Compound & Case & Method & Remark & Result \\
\hline
In in place of Ge or Si at the interface of Ge on Si0.25Ge0.75(001) & 1.59×10¹⁴ per cm² & r2SCAN & the alloy is an ordered stand-in & ΔE_seg (Si0.25Ge0.75 bulk → interface) -0.11 eV; interface segregation energy E_seg with respect to bulk Ge 0.02 eV; partitioning energy (bulk Ge minus bulk Si0.25Ge0.75) -0.13 eV \\
Al in place of Si at the interface of Er3Si5(0001) on Si(111) & 1.3×10¹⁴ per cm² & HSE06 & the reference site may not be converged; an idealized interface; the same calculation in r2SCAN failed its lab check & interface segregation energy E_seg with respect to bulk Si -1.10 eV; ΔE_seg (Er3Si5 bulk → interface) 0.10 eV; partition energy ΔE_part (Er3Si5 − Si) -1.20 eV \\
interstitial O at the Ge/Si(110) interface & sheet concentration of 1.59×10¹⁴ atoms/cm² & HSE06 & - & interface segregation energy E_seg with respect to bulk Si -0.03 eV; interface segregation energy E_seg with respect to bulk Ge -1.60 eV; partitioning energy (bulk Ge minus bulk Si) 1.57 eV; change in the band-edge discontinuities (Ge side minus Si side) 0.01 eV \\
GaP on Si(001) with S incorporated on Si sites at the interface & sheet concentration of 1.69×10¹⁴ atoms/cm² & r2SCAN & - & interface segregation energy E_seg with respect to bulk Si -0.25 eV \\
H interstitial at the WSi2(110)/Si(111) interface & sheet concentration of 1.95×10¹⁴ atoms/cm² & HSE06 & another sort of site lies lower; a nearly equal site gives another shift; the contact is strongly strained; a lone dopant may differ; an idealized interface; the same calculation in r2SCAN failed its lab check & interface segregation energy E_seg with respect to bulk Si -1.29 eV; ΔE_seg (WSi2 bulk → interface) -1.19 eV; partition energy ΔE_part (WSi2 − Si) -0.10 eV \\
B in place of Ge at the interface of GaAs on Ge(001) & 0.78×10¹⁴ per cm² & r2SCAN & - & interface segregation energy E_seg with respect to bulk Ge -0.08 eV \\
interstitial chlorine at the interface of Si0.5Ge0.5 grown on (110)-oriented silicon & sheet concentration of 1.19×10¹⁴ atoms/cm² & HSE06 & the alloy is an ordered stand-in & interface segregation energy E_seg with respect to bulk Si -0.19 eV; ΔE_seg (Si0.5Ge0.5 bulk → interface) 0.03 eV; partition energy ΔE_part (Si0.5Ge0.5 − Si) -0.22 eV \\
Ga in place of Ge or Si at the interface of Si0.5Ge0.5 on Ge(001) & 0.78×10¹⁴ per cm² & r2SCAN & the alloy is an ordered stand-in & interface segregation energy E_seg with respect to bulk Ge 0.03 eV; ΔE_seg (Si0.5Ge0.5 bulk → interface) -0.16 eV \\
Sn in place of Ge at the interface of GaAs on Ge(110) & 0.73×10¹⁴ per cm² & r2SCAN & - & interface segregation energy E_seg with respect to bulk Ge -0.10 eV; band offset shift (GaAs − Ge) 0.00 eV \\
Si0.5Ge0.5/Si(111) heterojunction with In on an interfacial Ge or Si site & sheet concentration of 1.95×10¹⁴ atoms/cm² & r2SCAN & the alloy is an ordered stand-in & interface segregation energy E_seg with respect to bulk Si -0.23 eV; ΔE_seg (Si0.5Ge0.5 bulk → interface) 0.04 eV; partition energy ΔE_part (Si0.5Ge0.5 − Si) -0.27 eV \\
Ga in place of Si at the interface of C49-TiSi2(010) on Si(001) & 1.69×10¹⁴ per cm² & r2SCAN & a nearly equal site gives another shift; the contact is strongly strained; an idealized interface; this method failed its lab check & interface segregation energy E_seg with respect to bulk Si -0.94 eV; segregation energy E_seg referenced to C49-TiSi2 bulk (negative = favors interface) -0.36 eV; dopant partition energy in C49-TiSi2 relative to the interior of silicon -0.58 eV \\
cadmium substituted for aluminum or gallium at the interface between Al0.25Ga0.75N and the GaN(0001) substrate & sheet concentration of 2.85×10¹⁴ atoms/cm² & HSE06 & - & ΔE_seg (GaN bulk → interface) -0.02 eV; ΔE_seg (Al0.25Ga0.75N bulk → interface) 0.00 eV; partition energy E_part (in Al0.25Ga0.75N − in GaN) -0.02 eV \\
Pd(001) contact on GaN(0001) with Ga replaced by Be at the interface & sheet concentration of 1.42×10¹⁴ atoms/cm² & r2SCAN & the reference site may not be converged; a lone dopant may differ; an idealized interface; this method failed its lab check on Si and Ge & ΔE_seg (GaN bulk → interface) -0.84 eV \\
arsenic occupying the nitrogen site at the boundary between the Al0.25Ga0.75N layer and the underlying GaN(0001) & sheet concentration of 0.71×10¹⁴ atoms/cm² & r2SCAN & - & ΔE_seg (GaN bulk → interface) -0.02 eV; ΔE_seg (Al0.25Ga0.75N bulk → interface) -0.32 eV; change in band lineup (Al0.25Ga0.75N minus GaN) -0.06 eV \\
As in place of Si at the interface of NiSi(101) on Si(111) & 0.97×10¹⁴ per cm² & r2SCAN & an idealized interface; this method failed its lab check & interface segregation energy E_seg with respect to bulk Si -1.06 eV; ΔE_seg (NiSi bulk → interface) -1.31 eV; Δφ_Bn, doped minus clean interface 0.02 eV \\
O interstitial at the B-type NiSi2(111)/Si(111) interface & sheet concentration of 0.49×10¹⁴ atoms/cm² & r2SCAN & an idealized interface; this method failed its lab check & interface segregation energy E_seg with respect to bulk Si 0.08 eV; ΔE_seg (NiSi2 bulk → interface) -1.40 eV; Δφ_Bn, doped minus clean interface -0.01 eV \\
manganese substituted for gallium or indium at the interface between In0.5Ga0.5As and the InP(001) substrate & sheet concentration of 1.43×10¹⁴ atoms/cm² & HSE06 & - & ΔE_seg (InP bulk → interface) -0.10 eV; ΔE_seg (In0.5Ga0.5As bulk → interface) 0.05 eV; partition energy E_part (in In0.5Ga0.5As − in InP) -0.15 eV \\
Sc in place of Ti at the interface of Ti3SiC2(0001) on 4H-SiC(0001) & 0.76×10¹⁴ per cm² & r2SCAN & an idealized interface; this method failed its lab check on Si and Ge & ΔE_seg (Ti3SiC2 bulk → interface) 0.12 eV; Δφ_Bn, doped minus clean interface 0.04 eV \\
MoSi2(001)/Si(110) interface with Sb substituted for Si & sheet concentration of 1.59×10¹⁴ atoms/cm² & r2SCAN & the contact is strongly strained; the reference site may not be converged; an idealized interface; this method failed its lab check & interface segregation energy E_seg with respect to bulk Si -0.97 eV; ΔE_seg (MoSi2 bulk → interface) -1.79 eV; partition energy ΔE_part (MoSi2 − Si) 0.82 eV \\
Sb impurity on the Si site at the interface between C54-phase TiSi2(111) and Si(001) & sheet concentration of 0.56×10¹⁴ atoms/cm² & r2SCAN & the reference site may not be converged; an idealized interface; this method failed its lab check & interface segregation energy E_seg with respect to bulk Si -0.89 eV; E_interface − E_bulk(C54-TiSi2) of the dopant -1.06 eV \\
interstitial Br at the Ge/Si(110) interface & sheet concentration of 0.8×10¹⁴ atoms/cm² & r2SCAN & another sort of site lies lower & interface segregation energy E_seg with respect to bulk Si -0.35 eV; interface segregation energy E_seg with respect to bulk Ge 0.00 eV \\
S in place of P at the interface of In0.5Al0.5P on In0.5Ga0.5P(001) & 1.55×10¹⁴ per cm² & HSE06 & - & ΔE_seg (In0.5Ga0.5P bulk → interface) -0.01 eV; ΔE_seg (In0.5Al0.5P bulk → interface) 0.00 eV; partition energy E_part (in In0.5Al0.5P − in In0.5Ga0.5P) -0.01 eV \\
Ti5Si3(0001)/Si(111) interface with Al substituted for Si & sheet concentration of 1.95×10¹⁴ atoms/cm² & HSE06 & another sort of site lies lower; the contact is strongly strained; an idealized interface; the same calculation in r2SCAN failed its lab check & interface segregation energy E_seg with respect to bulk Si -1.47 eV; ΔE_seg (Ti5Si3 bulk → interface) -1.40 eV; partition energy ΔE_part (Ti5Si3 − Si) -0.07 eV \\
Sc3Si5(11-20)/Si(001) interface with Sn substituted for Si & sheet concentration of 0.56×10¹⁴ atoms/cm² & r2SCAN & an idealized interface; this method failed its lab check & interface segregation energy E_seg with respect to bulk Si -0.59 eV; ΔE_seg (Sc3Si5 bulk → interface) -0.43 eV; Δφ_Bn, doped minus clean interface 0.04 eV \\
Si0.5Ge0.5/Si(110) heterojunction with Sb on an interfacial Ge or Si site & sheet concentration of 1.19×10¹⁴ atoms/cm² & r2SCAN & the alloy is an ordered stand-in & interface segregation energy E_seg with respect to bulk Si 0.02 eV; ΔE_seg (Si0.5Ge0.5 bulk → interface) -0.01 eV; partition energy ΔE_part (Si0.5Ge0.5 − Si) 0.03 eV \\
NiGe(101)/Ge(111) interface with Se substituted for Ge & sheet concentration of 0.9×10¹⁴ atoms/cm² & r2SCAN & the reference site may not be converged; an idealized interface; this method failed its lab check & interface segregation energy E_seg with respect to bulk Ge -2.68 eV; ΔE_seg (NiGe bulk → interface) -1.54 eV \\
indium impurity on the Si site at an abrupt Si(111)/SiO2 interface & sheet concentration of 1.95×10¹⁴ atoms/cm² & HSE06 & an idealized interface; this method failed its lab check & interface segregation energy E_seg with respect to bulk Si -0.41 eV \\
Cl as an interstitial at the interface of TiC(111) on 4H-SiC(000-1) & 0.76×10¹⁴ per cm² & r2SCAN & an idealized interface; this method failed its lab check on Si and Ge & ΔE_seg from 4H-SiC -5.12 eV; ΔE_seg (TiC bulk → interface) 0.41 eV; Δφ_Bn, doped minus clean interface 0.12 eV \\
In in place of Al or Ga at the interface of AlN on GaN(0001) & 0.71×10¹⁴ per cm² & r2SCAN & - & ΔE_seg (GaN bulk → interface) -0.20 eV; ΔE_seg (AlN bulk → interface) -0.02 eV; change in band lineup (AlN minus GaN) -0.04 eV \\
NiGe(212)/Ge(001) interface with Si substituted for Ge & sheet concentration of 1.55×10¹⁴ atoms/cm² & r2SCAN & the contact is strongly strained; an idealized interface; this method failed its lab check & interface segregation energy E_seg with respect to bulk Ge -0.41 eV; ΔE_seg (NiGe bulk → interface) -0.07 eV; partition energy ΔE_part (NiGe − Ge) -0.34 eV \\
Ge impurity on the Si site at the interface between C54-phase TiSi2(111) and Si(001) & sheet concentration of 1.12×10¹⁴ atoms/cm² & HSE06 & an idealized interface; the same calculation in r2SCAN failed its lab check & interface segregation energy E_seg with respect to bulk Si -0.03 eV; E_interface − E_bulk(C54-TiSi2) of the dopant -0.31 eV; dopant redistribution energy from Si bulk into C54-TiSi2 bulk 0.28 eV; Δφ_Bn, doped minus clean interface -0.01 eV \\
fluorine substituting for oxygen at the Au(001)/β-Ga2O3(100) interface & sheet concentration of 0.71×10¹⁴ atoms/cm² & r2SCAN & an idealized interface; this method failed its lab check on Si and Ge & segregation energy relative to bulk β-Ga2O3 -0.35 eV; Δφ_Bn, doped minus clean interface -0.01 eV \\